DFT results

| compound | case | functional | remark | result |
|---|---|---|---|---|
| the reaction NiCp(NO)* → Ni(Cp)* + NO* on Si-terminated NiSi2(111) precovered with 15.6 Ni per nm² | 1.15 nm² cell | RPBE//rev-vdW-DF2 | it binds differently on the clean surface | energy of the transition state less that on the clean surface, both relative to the gas -0.31 eV |
| Ru(cymene)(tmm) adsorbed on Ru(0001) precovered with 1.9 tmm per nm² | 1.59 nm² cell, cymene: p-cymene, tmm: trimethylenemethane | optB88-vdW//rev-vdW-DF2 | the same calculation in rev-vdW-DF2 missed its lab check on clean surfaces; it binds differently on the clean surface | change in adsorption energy from the clean surface (positive if weaker) 0.45 eV |